{"formula": "tetragonal LiFe2F6", "sg": "P4_2nm, #102", "xc": "r2SCAN+U", "average phonon frequency of the Li atoms [cm^-1]": 325, "average phonon frequency of the Fe atoms [cm^-1]": 244, "average phonon frequency of the F atoms [cm^-1]": 292}